Crystal  System  Theory  Remark  Average M–O_2c bond length on the positive polar face [Å]  Mean Bader charge q<sub>B</sub> of μ_2-O at the surface on the positive side of the polarization [e]  Average M–O_4c bond length on the positive polar face [Å]  Mean Bader charge q<sub>B</sub> of μ_4-O at the surface on the positive side of the polarization [e]  Mean length of the bonds from OH to its 2 coordinating metal ions at the positive polar termination [Å]  avg. Bader partial charge of OH (bound to 2 cations, positive polar surface) [e]
polar o-phase (Pca21) ZrO<sub>2</sub> (001) film with 6 layers of metal ions and vacuum on both sides  biaxially strained by -1.5%, positive and negative faces capped with OH⁻ and H⁺ respectively, 1 of each per 26 Å² cell, polar axis [001]  r2SCAN+rVV10  not checked against measurements  2.00  -1.29  2.20  -1.36  2.23  -0.71